Computed values

1. polar Pca2₁ phase of Hf<sub>0.5</sub>Zr<sub>0.5</sub>O<sub>2</sub> with 18.8 cat.% Ce, at zero stress, one Hf<sub>13</sub>Zr<sub>13</sub>Ce<sub>6</sub>O<sub>64</sub> SQS realization, spatially uniform switching, roles of polar and spacer layers exchanged: HSE06 on r2SCAN+rVV10 geometries (remark: not checked against measurements) switching barrier 25.8 meV per formula unit
2. Si dangling bond (backed by two Si and one O) with added SH near the interface of HfO2 on Si(001), 0.5 Å into the silicon from its upper (001) interface with HfO<sub>2</sub> (interface 1): HSE06 (remark: one site in one model; the passivant also bonds to other atoms) net spin moment (charge state 0) 0.00 μB
3. a-InGaZnO<sub>4</sub> (cooling rate 270 K/ps), O atom (bonded to 2 In and 1 Zn; 3.66 Å from the defect) at an O vacancy holding one H (charge -1; as H on metal; the missing O was bonded to 2 In and 1 Ga; nearest metals Zn at 1.5 Å, In at 1.9 Å, Zn at 2.1 Å, Zn at 2.6 Å and Ga at 3.0 Å): HSE06 on r2SCAN geometries (remark: such values missed their lab check; a learned potential made the glass; metals trap two of the electrons, and in HSE06 such forms are almost never as stable as charge +1; includes a lasting rearrangement of the glass) quadrupole coupling C_Q of ¹⁷O 5.14 MHz
4. gaseous tBuF, name: tert-butyl fluoride: B2GP-PLYP-D3(BJ)//ωB97X-D3(BJ) vertical ionization energy 11.54 eV, adiabatic ionization energy 10.41 eV
5. amorphous oxide with a metal composition of In:Ga:Zn = 2:2:1, O atom (bonded to 2 Ga and 1 Zn; 2.74 Å from the defect) at interstitial H (charge -1; as H on metal; nearest metals Zn at 1.6 Å, In at 1.9 Å, In at 3.0 Å, Zn at 3.3 Å and Zn at 3.3 Å): r²SCAN (remark: such values missed their lab check; a learned potential made the glass; usually not the lowest form at this charge; includes a lasting rearrangement of the glass) quadrupole coupling C_Q of ¹⁷O 5.55 MHz, field-gradient asymmetry η 0.43
6. lone Co adatom on the Mn-alloyed Cu(100) surface, with Mn in 25% of top-layer sites: transition-state theory on PBEsol (remark: not checked against measurements; a lower route may have been missed; the added element's arrangement is assumed) rate per path of hopping in the easiest direction (25 °C) 0.029 s⁻¹, rate per path of hopping in the easiest direction (100 °C) 21 s⁻¹, rate per path of hopping in the easiest direction (250 °C) 37000 s⁻¹, rate per path of hopping in the easiest direction (400 °C) 2.3e+06 s⁻¹
7. clean Si(001)-2×1, strained by +1.5% in its plane, reaction In (second layer) + Si (top layer) → In (top layer) + Si (second layer) (direct exchange between the top two layers; the two bonded atoms swap places directly, with no adatom or vacancy to help), 2.44 nm² cell: r2SCAN+rVV10 (remark: not checked against measurements) reaction energy -0.61 eV
8. SiCl<sub>3</sub>CH<sub>3</sub>* → CH<sub>3</sub>* + SiCl<sub>3</sub>* reaction on silicon-terminated PtSi(011) (axes b < a < c): harmonic transition-state theory on r2SCAN+rVV10//rev-vdW-DF2 (remark: the same calculation in rev-vdW-DF2 missed its lab check on barriers) log10 of the forward rate constant in s⁻¹ (200 °C) -4.4, log10 of the forward rate constant in s⁻¹ (300 °C) -1.5, log10 of the forward rate constant in s⁻¹ (400 °C) 0.5, log10 of the backward rate constant in s⁻¹ (300 °C, per site at unit coverages) -14.8, log10 of the reaction probability per collision from the gas (300 °C) -14.1
9. monoclinic HfO2(010) between TiN(001) electrodes with 3.7 more O per nm², added O atom (bonded to 5 Ti at 2.10 to 2.24 Å; in the electrode's outer plane) at O on N's site (in the electrode's outer plane) in a stack: LAK ΔSCF on r2SCAN geometries (remark: atoms' shifts narrowly missed their lab check; one small model of the interface; the oxide's binding energies are probably too high) core-level O 1s binding energy (from the Fermi level, calibrated to one measured line) 530.66 eV
10. aqueous [In(C3H6NO3)(H2O)4]²⁺, octahedral, singlet, ligand bound by 1 amine N and 1 carboxyl O, protonated at alcohol O; ligand, in any protonation state: L-serinate: ωB97M-V/SMD//B3LYP-D4 with no outer waters Wiberg bond order from In to the ligand's carboxyl O 0.39, Wiberg bond order from In to the ligand's amine N 0.38, lowest Wiberg bond order from In to water 0.30, highest Wiberg bond order from In to water 0.32
11. AlN (aluminium nitride) (P6<sub>3</sub>mc), ordered alloy with Fe substituting for 1 of 8 Al atoms, hexagonal wurtzite, P3m1-symmetric Al<sub>7</sub>FeN<sub>8</sub> cell with no net charge, stretched along [0001], free of lateral and shear stress: r²SCAN shortest Al-N distance (among the unstrained crystal's neighbours, at the highest stress) 1.88 Å, longest Al-N distance (among the unstrained crystal's neighbours, at the highest stress) 2.23 Å, shortest Fe-N distance (among the unstrained crystal's neighbours, at the highest stress) 1.98 Å, longest Fe-N distance (among the unstrained crystal's neighbours, at the highest stress) 2.22 Å
12. (0001) surface of fluorinated α-Al<sub>2</sub>O<sub>3</sub>, 10.2 F atoms/nm², reaction Al* + F* + HI(g) → AlI* + HF(g) at a top Al atom (originally bonded to 3 F and 3 O), reconstructed surface, 1.37 nm² cell: r2SCAN+rVV10 (remark: not checked against measurements; the starting site has a lower form; the surface has many rebuilt forms, and lower ones may exist) reaction energy of the ligand's uptake 0.27 eV
13. an isolated pair of neutral H and Sc atoms, lowest electronic state found, classical scattering by the repulsive part of the potential, by centre-of-mass energy: scalar-relativistic MP2 (remark: not checked against measurements) momentum-transfer cross section (at 100 eV) 0.809 Å², momentum-transfer cross section (at 300 eV) 0.354 Å², momentum-transfer cross section (at 1000 eV) 0.106 Å², momentum-transfer cross section (at 3000 eV) 0.0282 Å²
14. α-PbO2-type TiO2 with 1 Zr for Ti in 8 formula units, stress-free, space group C2: r2SCAN+rVV10 (remark: not checked against measurements; the α-PbO2-type cell's phonons weren't tested) shortest lattice constant 4.603 Å, middle lattice constant 4.920 Å, longest lattice constant 5.519 Å, volume per formula unit 31.25 Å³, largest displacement from an ideal site 0.19 Å
15. Ru (0001), bare, tetrakis(dimethylamido)hafnium adsorbed on a full inhibitor layer of N,N-dimethylaniline (bound by PhNMe2 → C8H10N* + ½ H2; 1.9 per nm²), cell footprint 1.57 nm²: transition-state theory on rev-vdW-DF2//r2SCAN+rVV10 (remark: not checked against measurements; with estimated vibrations) Arrhenius activation energy of molecular desorption (250 °C) 0.65 eV, log10 of the rate constant of molecular desorption in s⁻¹ (150 °C) 11.3, log10 of the rate constant of molecular desorption in s⁻¹ (250 °C) 12.8
16. nonpolar orthorhombic Pbcn polymorph of HfO<sub>2</sub> at an Pb cation fraction of 9.38% and a compensating O-vacancy site fraction of 4.69%, cell and ions relaxed to zero stress, single Hf<sub>29</sub>Pb<sub>3</sub>O<sub>61</sub> SQS cell: r2SCAN+rVV10 volume per cation site 36.29 Å³
17. dissociative electron attachment to gas-phase YFCl<sub>2</sub> yielding Cl⁻ and YFCl: ωB97M-V//ωB97X-D3(BJ) (remark: not checked against measurements) thermochemical threshold energy at 0 K 1.75 eV
18. α-quartz SiO2(0001) with 9.7 F per nm², recoil ejection of SiF2 from the surface, center-of-mass impulse on SiF<sub>2</sub> along the outward normal, with its Si atom 1.29 Å below the highest atom and 2 Si-O bonds to the substrate, cell area 1.44 nm², T = 0 K: r2SCAN molecular dynamics (remark: not checked against measurements; may be off, as the trajectory didn't conserve energy well) outward kinetic energy left to the SiF2O once it has escaped (estimated after a recoil of 17.83 eV) 0.08 eV
19. aqueous reaction of HCl with SiF<sub>3</sub>–N(SiH<sub>3</sub>)<sub>2</sub> (a molecular model of silicon nitride) to cleave the Si–N linkage, 3 extra explicit H2O, [preassociated etchant] = 1 M, associative mechanism: ωB97M-V/SMD//B3LYP-D4 (remark: this method missed its lab check) Gibbs energy of the reactant complex relative to the separated reactants (25 °C) 27.5 kJ/mol, Gibbs energy of the first transition state relative to the separated reactants (Si-O forms, 25 °C) 46.5 kJ/mol, Gibbs energy of the first intermediate relative to the separated reactants (adduct, 25 °C) 38.0 kJ/mol, Gibbs energy of the second transition state relative to the separated reactants (H transfer, 25 °C) 46.3 kJ/mol, Gibbs energy of the second intermediate relative to the separated reactants (adduct, 25 °C) 42.5 kJ/mol, Gibbs energy of the third transition state relative to the separated reactants (H transfer, 25 °C) 53.8 kJ/mol
20. splitting of a free TeOF<sub>2</sub> molecule into neutral TeOF and F fragments: r2SCAN-D4//ωB97X-D3(BJ) (remark: not checked against measurements) bond dissociation energy at 0 K 4.10 eV
21. gas-phase ion-pair formation e⁻ + Ga(NMe2) → Ga⁺ + NMe2⁻ + e⁻: ωB97M-V//ωB97X-D3(BJ) (remark: not checked against measurements) thermochemical threshold energy at 0 K 8.51 eV
22. MgO with a hydroxylated (111) face carrying bridging OH at an areal density of 13.1 nm⁻², surface O atom (bonded to H and 3 Mg, and to O of the adsorbate; donating 2 H bonds to O; 0.2 Å above the adsorbate-free surface's top heavy atom) beside adsorbed atomic O, at a coverage of 1.09/nm²: r2SCAN on r2SCAN+rVV10 geometries (remark: at best metastable, as a reacted form is lower; less sure, as electrons probably drifted into a level that the hole pulls down) Bader charge of O (with the core hole, counting its charge) -0.65 e
23. near-interfacial V_O in an amorphous HfO<sub>2</sub>/InGaZnO<sub>4</sub> bilayer, both layers amorphous, 2.0 Å into the amorphous InGaZnO4 from interface 2, total charge 0, reaction: the O vacancy + H2 → 2 H on its cations: r2SCAN+rVV10 (remark: one path at one site in one model; not checked against measurements) energy of the initial state relative to the neutral site alone and H2 in the gas 0.50 eV, energy of the transition state relative to the neutral site alone and H2 in the gas 1.30 eV, energy of the final state relative to the neutral site alone and H2 in the gas 0.21 eV
24. H-Si(100) surface (2×1, 1 H on each dimer atom), etch step (*Si)2(*SiH)SiF + HF(g) + H2O(g) → (*Si)(*SiH)SiF2 + *SiH + H2O(g) (HF breaking the Si-Si back bond, with H2O as the proton's relay; biaxially strained by -2%), computational cell spanning 1.14 nm² in the surface plane: HSE06-D3(BJ)//r2SCAN+rVV10 (remark: its k-points omit Γ, so the gap may be too wide) computed gap of the thin slab with its surface states (before the step) 2.07 eV, highest occupied level of the slab (before the step, relative to vacuum) -5.50 eV, lowest unoccupied level of the slab (before the step, relative to vacuum) -3.43 eV, computed gap of the thin slab with its surface states (after the step, with any gaseous product gone) 2.11 eV, highest occupied level of the slab (after the step, with any gaseous product gone, relative to vacuum) -5.68 eV, lowest unoccupied level of the slab (after the step, with any gaseous product gone, relative to vacuum) -3.57 eV